First-principles data

At the EAM (force field) level, the (010) surface of NiAl3 (Pnma) (11.1 Å film) shows a surface energy γ of 1.44 J/m².
According to GGA-PBE, the (010) surface of CuInTe2 (C2/m) (4.1 Å film) has a surface energy γ of 0.07 J/m².
At the GGA-PBE level, intermetallic CoNiCu(11-20) (P3m1) (3.7 Å film) (remark: doubtful: it includes the strain energy of another functional's geometry) shows a surface energy γ of 2.53 J/m².
At the PET-OMAD-S (machine-learned potential) level, vanadium aluminum carbide MAX phase(10-10) (P6_3/mmc) (5.0 Å film) shows a surface energy γ of 3.11 J/m².
According to r²SCAN, a (100) slab of tantalum titanium silicide (TaTiSi2) (Cmmm) (8.9 Å film) (remark: doubtful: it includes the strain energy of another functional's geometry) has a surface energy γ of 2.09 J/m².
According to SevenNet-0+D3(BJ) (machine-learned potential), a (11-20) slab of lithium bismuthate (LiBiO3) (R-3c) (8.2 Å film) has a surface energy γ of 1.25 J/m².
According to PET-OMat-S (machine-learned potential), a (11-20) slab of sodium ferrite (NaFeO2) (R-3m) (5.7 Å film) has a surface energy γ of 1.05 J/m².
At the GGA-PBE level, InGa2AsSb2(11-20) (P3m1) (6.6 Å film) shows a surface energy γ of 0.38 J/m².
According to DFT-LDA, a (11-20) slab of sodium lithium phosphide (NaLi5P2) (P3m1) (6.5 Å film) (remark: doubtful: it includes the strain energy of another functional's geometry) has a surface energy γ of 0.75 J/m².
According to vdW-DF-cx, the (11-20) surface of CdHgZn2S4 (P3m1) (6.0 Å film) (remark: doubtful: it includes the strain energy of another functional's geometry) has a surface energy γ of 0.57 J/m².
At the WC level, GeSnC2(11-20) (R3m) (3.4 Å film) (remark: doubtful: it includes the strain energy of another functional's geometry) shows a surface energy γ of 1.01 J/m².
According to PBEsol+D3(BJ), rutile germania(110) (15.7 Å film) (remark: doubtful: it includes the strain energy of another functional's geometry) has a surface energy γ of 1.41 J/m².